{"compound": "V5CoGe2", "space_group": "P-4m2, no. 115", "method": "r²SCAN-L", "density of states within about 0.2 eV of the Fermi level [states/eV per atom]": 0.801}
{"compound": "PdAu5", "space_group": "C2/m, no. 12", "system": "at the lattice parameters of NiAu5", "method": "LDA", "density of states within about 0.2 eV of the Fermi level [states/eV per atom]": 0.280}
{"compound": "La3RhS2", "space_group": "I4/mmm, no. 139", "method": "TM", "remark": "doubtful", "density of states within about 0.2 eV of the Fermi level [states/eV per atom]": 0.805}
{"compound": "BaPbAu2As2", "space_group": "P-3m1", "method": "LDA", "density of states within about 0.2 eV of the Fermi level [states/eV per atom]": 0.174}